Crystal  Space group  System  Method  Remark  Result
tetragonal Mn$_2$FeCoN$_4$  I$\bar{4}$, #82  Zn replacing Mn (site 1 of 2), 1 of 8 replaced  DFT (r2SCAN)  -  lattice parameter along the a axis 4.241 angstrom; lattice parameter c 8.440 angstrom; ⟨d⟩ from the doped site to its 4 NNs 1.962 angstrom; ΔV$_{atom}$/V$_{atom}$ 1.203 %
SrZrSbAsO8  Cm  -  hybrid DFT (HSE06)  doubtful: the cell and its end members may not have kept one structure  enthalpy of mixing ΔH$_{mix}$ from the C2/m end members SrZrAs$_2$O$_8$ and SrZrSb$_2$O$_8$ 37.27 meV per atom
monoclinic FeC$_6$N$_6$H$_8$O$_2$  C2/m, #12  S replacing O, 1 of 4 replaced  TM  -  total magnetic moment per cell 8 μ_B; maximum site-projected spin moment 3.608 μ_B
tetragonal CaNiPN  P4/nmm, #129  -  HSEsol  -  calculated E$_g$ 0.00 eV